Calculated properties

bare (0001) surface of α-quartz SiO2, capped by siloxane (Si–O–Si) bridges, etch step (*O)3SiF + HF(g) → (*O)2SiF2 + *OH (HF breaking the Si-O back bond; once the site has reacted with 1 HF), 1.44 nm² supercell by HSE06-D3(BJ)//r2SCAN+rVV10 (remark: r2SCAN+rVV10 missed its lab check on barriers) → forward barrier from the adsorbed state 1.23 eV, transition state energy ETS referenced to the free reactants 0.95 eV, reverse barrier height 0.68 eV
Ge(111), with one H on each top Ge atom, etch step (*Ge)SiH2(OH) + HF(g) + H2O(g) → *GeH + H2O(g) + SiH2F(OH)(g) (HF breaking the last Si-Ge back bond, with H2O as the proton's relay), 1.25 nm² cell by HSE06-D3(BJ)//r2SCAN+rVV10 (remark: r2SCAN+rVV10 missed its lab check on barriers) → forward barrier from the adsorbed state 1.10 eV, transition state energy ETS referenced to the free reactants 0.19 eV, E(TS) − E(adsorbed products) 1.56 eV